BaCuAgO2 (C2/c)
functional: r²SCAN
mass per unit volume: 6.475 g/cc
mean nearest-neighbor separation: 2.032 Å
a-axis lattice constant: 8.204 Å
lattice parameter b: 8.177 Å
lattice constant c: 6.483 Å
β angle of the conventional unit cell: 126.5 degrees